HSE06 gives a (100) film of Sc2Pt2Ga (about 8 Å thick (on the ordered crystal's own axes)) an electron work function of 4.2 eV.